We ran GGA-PBEsol on MgZnO2 (P3m1) (-1% biaxial strain in the (0001) plane) and found that its volume is 11.7 Å³/atom.
We ran HSE06 on MgZn2In2O6 (R3m) and found that its volume is 12.7 Å³/atom.